YMgRh<sub>2</sub>Ge<sub>2</sub> in P-3m1; HSE06; wavenumber of the lowest-lying optical phonon at the Brillouin zone centre (negative if imaginary) 119.5 1/cm
CuGa<sub>3</sub>As<sub>2</sub>Se<sub>2</sub> in P-4m2, at 1.5 GPa; HSE06 (remark: without LO-TO splitting); ω<sub>max</sub>(Γ) 288 1/cm
HfCu in Pmma; PET-OMAD-S (machine-learned potential) (remark: doubtful); mean atomic volume 16.4 Å^3/atom
InAlO<sub>3</sub> in R32; PET-MAD-S 1.6+D3(BJ) (machine-learned potential); mean atomic volume 10.4 Å^3/atom